First-principles data

With r²SCAN+rVV10, we obtain for a zero-bias MIM junction of FE ZrO₂(001) (Pca2_1) with Ta(110) on both sides (8 cation planes thick, bcc Ta strained to fit the film, abrupt single-domain model, polarization counted from cubic fluorite, at the interface that the polarization points toward) (remark: not checked against measurements) a number of contacts from film O to electrode Ta, normalized by interface area of 10.0 per nm², a minimum distance between O in the film and Ta in the electrode of 2.04 Å, an average O(film)–Ta(electrode) contact distance of 2.15 Å, a number of contacts from film Zr to electrode Ta, normalized by interface area of 30.0 per nm², a minimum distance between Zr in the film and Ta in the electrode of 2.84 Å and an average Zr(film)–Ta(electrode) contact distance of 3.36 Å.